Simulation summary

| Compound | Symmetry | Functional | Remark | Result |
|---|---|---|---|---|
| Y6SiSe5 | C2/m, monoclinic | r²SCAN | - | mean Bader basin volume (Y) 16.2 Å³; mean Bader basin volume (Si) 33.5 Å³; mean Bader basin volume (Se) 32.1 Å³ |
| Tc2La5O12 | C2/m, monoclinic | r²SCAN | - | mean spins with what they induce (Tc) 1.77 μB |
| TbTlSe2 | R-3m, rhombohedral | HSE06 | 4f levels left out | computed least direct gap 2.52 eV; computed band gap with spin-orbit coupling 1.68 eV; computed least direct gap with spin-orbit coupling 2.35 eV |
| Ga5AgTe8 | C2, monoclinic | r2SCAN+rVV10 | - | electron mass (along c) 0.13 m_e; electron mass (along a) 0.19 m_e; electron mass (along b) 0.21 m_e |
| NpAg2Tl2Se4 | C2/m, monoclinic | r2SCAN+rVV10 shifted to the HSE06 gap | - | computed onset above band gap 0.29 eV; onset of direct absorption at 10 per μm 2.12 eV; direct absorption at 589 nm 9.5 per μm; efficiency of an ideal solar cell 0.5 μm thick by direct absorption 22.5 % |
| Ba2Ni(PO4)2 | P21/c | HSE06 | - | computed band gap 5.6 eV |
| AuSr8N2 | C2/m, monoclinic | r2SCAN+rVV10 | - | electrons per atom (filled shells, Au 5d) 9.9; band centre from the Fermi level (filled shells, Au 5d) -4.97 eV; electrons per atom (filled shells, N 2p) 4.8; band centre from the Fermi level (filled shells, N 2p) -2.03 eV |
| ReSrRa2O6 | R-3, rhombohedral | r²SCAN | - | mean Bader basin volume (Ra) 26.8 Å³; mean Bader basin volume (Sr) 15.2 Å³; mean Bader basin volume (Re) 9.2 Å³; mean Bader basin volume (O) 14.1 Å³ |
| AuTe2Cl | Cmcm, orthorhombic | r2SCAN+rVV10 | - | elastic constant (C44) 13.6 GPa; elastic constant (C55) 47.4 GPa; elastic constant (C66) 6.7 GPa |
| Al9Ir3Sr2 | Cmcm, orthorhombic | r²SCAN | - | shear modulus 72.9 GPa; Young's modulus 180 GPa; Poisson ratio 0.23; density 6.67 g/cm³; hydrostatic bulk modulus 110 GPa; universal anisotropy index 0.09 |
| BiGaIr2Nb2 | I-42d, tetragonal | r2SCAN shifted to the HSE06 gap | - | refractive index at 589 nm (across c) 6.24; refractive index at 589 nm (along c) 6.09 |
| Ni(NH2SO3)2·4H2O | P-1, triclinic | r2SCAN+U+rVV10 | - | electron density of states mass 10 m_e; effective density of conduction states at 300 K 8.1e+20 per cm³; distance to the next conduction band of its spin 0.09 eV; distance to the conduction bottom of the other spin 0.76 eV; hole mass 13 m_e; hole density of states mass 9.4 m_e |